Within DFT (r2SCAN), an O atom (bonded to 3 In and 1 Zn; 3.19 Å from the defect) at an O vacancy holding two H (charge +2; as one H on metal and a hydroxyl; the missing O was bonded to 3 In; nearest metals In at 2.1 Å, In at 2.5 Å, Zn at 2.8 Å, In at 2.9 Å and Zn at 3.4 Å) in a-InGaZnO (In:Ga:Zn = 4:2:3) (remark: such values missed their lab check; a learned potential made the glass) is found to have a NQCC C_Q for ¹⁷O of -1.16 MHz and an asymmetry parameter η of the electric field gradient tensor of 0.46.